One impact of a neutral 25 eV Ar atom on bare (0001) surface of α-Al2O3 (incident along the normal, on a line that passes 0.74 Å from O 0.1 Å below the top and 1.36 Å from Al at the top, slab at 0 K) was studied in r²SCAN molecular dynamics (remark: not checked against measurements; one trajectory, not a mean), where its off-normal exit angle of the reflected Ar projectile equals 11 ° and its angle between the incoming and outgoing velocity vectors of the reflected argon equals 169 °.